Computed values

B3LYP-D4/C-PCM with 12 explicit outer waters gives [La(C₂H₇O₇P₂)(H₂O)₇]²⁺ dissolved in water (capped square antiprismatic, singlet, ligand bound by 2 phosphoryl O, protonated at alcohol O and phosphoryl O ×3; ligand, in any protonation state: 1-hydroxyethane-1,1-diphosphonate) a La–O(ligand phosphoryl) bond distance (mean) of 2.610 Å, a d_avg(La–OH₂) of 2.690 Å, a count of donated hydrogen bonds to outer-sphere water of 12 and a number of H-bonds accepted from outer-shell waters of 8.